Computed values

optB88-vdW//rev-vdW-DF2 predicts that C2H4/IrSi(011), Si-terminated, axes b < a < c (remark: the same calculation in rev-vdW-DF2 missed its lab check) has an adsorption energy (negative if bound) of -1.08 eV and a formation energy (against CH4(g) and H2(g)) of 1.24 eV.
ωB97M-V//r2SCAN+rVV10 gives CO on the aminated (001) surface of monoclinic HfO2, carrying 3.8 bridging NH2 and 3.8 bridging OH groups per nm² (undissociated, 0.95 molecules/nm²) (remark: not checked against measurements; the surface is metastable, as it has a lower form) an adsorption energy (negative if bound) of -0.34 eV.
r2SCAN+rVV10 predicts that bare m-ZrO2(-111) with adsorbed N2 (undissociated, 0.75 molecules/nm²) has an adsorption energy (negative if bound) of -0.37 eV.
rev-vdW-DF2//r2SCAN+rVV10 gives aniline adsorbed on Si(100)-(2×1), with one NH2 and one H on each dimer, and every NH2 on the same side of the row (coverage 0.85 per nm², intact) (remark: not checked against measurements) an adsorption energy (negative if bound) of -0.63 eV.